DFT results

crystal	system	theory	remark	result
α-cristobalite SiO2(101) with 4.9 single silanols per nm²	reaction O-TaCl4* + AlEt3 → O-TaEtCl3* + AlEt2Cl (ligand swap with a co-reactant; following O-H* + TaCl5 → O-TaCl4* + HCl; the grafted Ta is bonded to one O and one OH of the surface), 1.63 nm² cell	r2SCAN+rVV10	-	zero-point correction to the activation barrier (from the adsorbed state) -0.02 eV; zero-point correction to the transition-state energy (relative to the separated reactants) -0.01 eV; zero-point correction to the adsorption energy before reaction 0.01 eV; zero-point correction to the reaction energy (from the separated reactants to the separated products) -0.01 eV
otherwise clean Ge(001)-2×1	reaction In(CH3)2* → InCH3* + CH3* (decomposition of an adsorbed fragment; the group's CH3 moves to a surface Ge atom that is three or more bonds from its site, and its In atom bonds to a surface Ge atom that is two bonds from its site) at the two atoms of one dimer (Ge-In(CH3)2 and Ge-CH3), 2.56 nm² cell	r2SCAN+rVV10	the reference surface relaxed to a lower form	zero-point correction to the activation barrier -0.02 eV; zero-point correction to the reaction energy 0.04 eV
Si(100) 2×1 with both atoms of every dimer bearing one Cl	etch step Cl(g) → Cl (on its neighbour Si), with the surface's C-Si (the named bond) parted (the first reaction of Cl• near the C-Si dimer bond of (*Si)2(*SiCl)CCl; C in place of the reacting Si atom), 1.18 nm² cell	r2SCAN+rVV10	the etchant has already bound at the start; the saddle may be that of another motion	zero-point correction to the activation barrier (from an intermediate) -0.03 eV
β-Si3N4(0001) with NH2 and NH coverages of 6.0 and 6.0 nm⁻²	etch step (*N)2(*NH)Si(SH) + HF(g) + H2O(g) → (*N)2(*NH)SiF + H2O(g) + H2S(g) (HF replacing SH, with H2O as the proton's relay), 1.50 nm² cell	r2SCAN+rVV10	-	zero-point correction to the activation barrier (from the adsorbed state) -0.01 eV; zero-point correction to the co-adsorption energy of both molecules before reaction 0.16 eV